Computed values

crystal, symmetry, case, theory, remark, result
Al6Cu2Ir, P2/m, pressurized to 16 GPa, LDA, -, average DOS within approximately ±0.2 eV of the Fermi level 0.298 states/eV per atom
HfN3Nb2, P-3m1, pressurized to 2.5 GPa, r2SCAN, -, average DOS within approximately ±0.2 eV of the Fermi level 0.410 states/eV per atom
MoS3SeTi, P3m1, -, LDA (VWN), doubtful, average DOS within approximately ±0.2 eV of the Fermi level 0.218 states/eV per atom
MoS6Sn2, C2/m, -, rev-vdW-DF2, -, average DOS within approximately ±0.2 eV of the Fermi level 0.446 states/eV per atom; spin polarization P close to the Fermi level 33.25 %; largest local magnetic moment (spin contribution) 0.483 μB
Co2PdSi6, P-3m1, -, PBEsol, -, average DOS within approximately ±0.2 eV of the Fermi level 0.249 states/eV per atom
As2Pd, I4/mmm, biaxially strained by +2.4% in the (001) plane, vdW-DF-cx, -, average DOS within approximately ±0.2 eV of the Fermi level 0.414 states/eV per atom; Fermi velocity averaged over the Fermi surface 7.802 10⁵ m/s; E_strain 7.175 meV per atom; mean in-plane stress σ∥ (positive = tensile) 2.556 GPa
NbS2Se2Sn, P3m1, -, PBE, -, average DOS within approximately ±0.2 eV of the Fermi level 0.404 states/eV per atom
FeMnNi6, P4/mmm, biaxially strained by -1% in the (001) plane, PBEsol, -, average DOS within approximately ±0.2 eV of the Fermi level 0.763 states/eV per atom; spin polarization P close to the Fermi level -32.29 %; largest local magnetic moment (spin contribution) 3.181 μB; E_strain 1.954 meV per atom; mean in-plane stress σ∥ (positive = tensile) -2.973 GPa
AlCoMoTi, Pmmm, biaxially strained by -1.5% in the (010) plane, r2SCAN+rVV10, -, average DOS within approximately ±0.2 eV of the Fermi level 1.023 states/eV per atom; Fermi velocity averaged over the Fermi surface 3.152 10⁵ m/s; E_strain 6.520 meV per atom; mean in-plane stress σ∥ (positive = tensile) -5.027 GPa
Au3Cd, P63/mmc, -, PBE, doubtful, average DOS within approximately ±0.2 eV of the Fermi level 0.234 states/eV per atom
Cr3Si-type Mo3Os, -, biaxially strained by -2.4% in the (001) plane, PBE, -, average DOS within approximately ±0.2 eV of the Fermi level 0.965 states/eV per atom
NiAs-type MoN, P63/mmc, +0.75% biaxial strain in the (0001) plane, WC, -, average DOS within approximately ±0.2 eV of the Fermi level 0.459 states/eV per atom; Fermi velocity averaged over the Fermi surface 6.991 10⁵ m/s